Calculated properties

formula; symmetry; case; theory; remark; result
Cu2GaAlTe4; I-4; (101) surface, ending in Cu over Te, Cu, Te and Ga, from the bulk band edges; r2SCAN+rVV10; -; ionization energy 4.81 eV
Al2FeF9(10-10); P-3m1; a half-occupied layer of F termination above AlF, 2 F and FeF, from the bulk band edges; HSE06; -; ionization energy 12.49 eV
Y6SbO12; R-3; (21-34) surface, ending in YO3 over Y4SbO6; r²SCAN; -; outward relaxation of surface Y atoms relative to the slab center -0.17 Å
IGZO; P2/m; Mg_Zn-N_O associate, ordered alloy; r²SCAN; "Mg_Zn–N_O(+4) has rearranged away from the named sites; Mg_Zn–N_O(+4) may not be converged"; metastable ε(+3/+4) − E_v -0.07 eV
AlInTe3; Cc; Fe_In defect; r2SCAN+rVV10 with HSE06 band edges; -; "ZPL of the conduction-band-to-defect transition (initial charge state 0) 0.98 eV; lattice relaxation energy for electron capture by the 0 charge state 0.15 eV; average vibrational quantum for electron capture by a centre of charge 0 25 meV; S (Huang–Rhys, lower bound) for e⁻ capture at q = 0 5.7; classical NMP barrier (e⁻ capture, initial charge state 0) 1.20 eV; vertical emission energy for radiative electron capture by the 0 state 0.84 eV"
NaKSO4(01-12); P-3m1; 2 O termination above O; r²SCAN; -; surface energy σ 0.42 J/m^2
Zr4HfN4; I4/m; neutral V_N defect, under nitrogen-rich conditions; r²SCAN; -; "unrelaxed formation energy E_f 3.98 eV; Δμ_tot 0.0 Bohr magnetons"
Pt3Ca2O8; R-3m; Cl_O defect, 6c lattice site at (0, 0, 0.1) in reduced coordinates; r2SCAN with HSE06 band edges; further charges may be stable; emission FWHM at 300 K for hole capture in charge state -1 0.48 eV
TiGeTe6; C2/m; Sb on Te's site, site 4i at 0.09 0 0.12; r2SCAN+rVV10 with HSE06 band edges; further charges may be stable; "ε(−1/+1) − E_v 0.20 eV; E_c − ε(−1/+1) 0.36 eV"
In3Co(1 0 0); P4_2/mnm; 2 In termination above CoIn2; r²SCAN; -; electron work function 4.35 eV
GaCd2CuTe4(1 0 1); I-42m; a half-occupied layer of Cu termination above Te, from the bulk band edges; r2SCAN+rVV10; -; ionization energy 5.03 eV
monoclinic MnSb2S4(1 0 -2); -; S termination above S, S and Sb, from the bulk band edges; HSE06; -; ionization energy 5.83 eV
gamma-yttrium pyrosilicate(0 1 0); -; O termination above O and Y; r²SCAN; -; outward relaxation of surface O atoms relative to the slab center -0.01 Å
CuBaSeF; P4/nmm; Pm_Cu defect, in the growth environment that most promotes this defect; r2SCAN with HSE06 band edges; -; formation energy in the -4 charge state with the Fermi level at the valence band maximum 15.45 eV
Nb21S8(1 1 0); I4/m; a half-occupied layer of Nb termination above Nb and S; r²SCAN; -; electron work function 3.75 eV
Bi2O2Te0.625Se0.375; I4/mmm; random solid solution; HSE06; The cell didn't keep the structure that is given, since the atoms of one kind of site moved 0.09 Å together, so its values are those of a distorted form; smallest direct gap among the calculated k-points 1.88 eV
Sr6CaZrB6O18; R-3; Al_Zr defect, in the growth environment that most promotes this defect; r2SCAN with HSE06 band edges; further charges may be stable; formation energy ΔE_f with the Fermi level at the center of the bandgap -1.00 eV
Mg2Cd2Te3Se; C2; Te vacancy, site 2a at 0 0.26 0; HSE06; further charges may be stable; "ε(0/+2) − E_v 1.30 eV; E_c − ε(0/+2) 1.03 eV"
aluminum arsenide; -; interstitial gold diffusion, +1 charge state; r²SCAN; -; E_mig for 3D diffusion 0.22 eV
Al4BaO7; Pnma; Si_Al defect, Wyckoff position 8d at (0.09, 0.63, 0.29), chemical potential limit that minimizes the defect formation energy; r2SCAN with HSE06 band edges; further charges may be stable; formation energy ΔE_f with the Fermi level at the center of the bandgap -1.30 eV
MnNaGe2O6(1 1 -1); C2/c; NaO termination above Ge, from the bulk band edges; r2SCAN+U; -; electron affinity (EA) 5.01 eV
Mg2VO4; I41/amd; (001) surface, ending in half a plane of Mg2O4 over V and Mg2O4, from the bulk band edges; HSE06; -; electron affinity (EA) 3.46 eV
SbSe2; C2/m; (20-1) surface, ending in Se over Se and Sb, from the bulk band edges; HSE06; -; ionization energy 5.42 eV
zirconium germanate; I4_1/a; V_O defect, in the growth environment that most promotes this defect; r2SCAN with HSE06 band edges; further charges may be stable; "formation energy in the +2 charge state with the Fermi level at the valence band maximum -4.19 eV; formation energy in the +1 charge state with the Fermi level at the valence band maximum -0.91 eV; formation energy in the 0 charge state with the Fermi level at the valence band maximum 1.49 eV"